DFT results

Within LAK on r2SCAN geometries, an O atom (bonded to 1 In, 1 Ga and 2 Zn at 1.86 to 2.29 Å) in low-density a-InGaZnO4 (ρ = 5.53 g/cm³) (defect-free quenched configuration #5) (remark: such values missed their lab check; a learned potential made the glass) is found to have a ¹⁷O QCC (C_Q) of -3.02 MHz.